DFT results

La2Hf2O7 (Cmc21), electrons by HSE06 + spin-orbit coupling -> thermopower at room temperature for a doping level of 1e+18 cm⁻³ -554 μV K⁻¹, thermopower at room temperature for a doping level of 1e+19 cm⁻³ -356 μV K⁻¹, thermopower at room temperature for a doping level of 1e+20 cm⁻³ -167 μV K⁻¹, thermopower at room temperature for a doping level of 1e+21 cm⁻³ -26 μV K⁻¹
RbCa2Nb3O10 (P4/mmm), holes by r2SCAN + spin-orbit coupling -> peak relaxation-time-normalized power factor at room temperature 18 ×10¹⁰ W/(m K² s), peak relaxation-time-normalized power factor at 600 K 29 ×10¹⁰ W/(m K² s), peak relaxation-time-normalized power factor at 900 K 35 ×10¹⁰ W/(m K² s)